DFT results

Q: What does HSE give for Ti on Si's site near the interface of nitrided SiO2 on the polar faces of 4H-SiC (interface 1 of nitrided SiO<sub>2</sub> on Si-face 4H-SiC (0001), 3.1 Å into the 4H-SiC) (remark: one site in one model; shallow levels aren't counted)?
A: The trap charge state in equilibrium with E<sub>F</sub> at E<sub>v</sub> of 4H-SiC is 0.00 e and the defect charge state with the Fermi level at the conduction band edge of 4H-SiC is -1 e.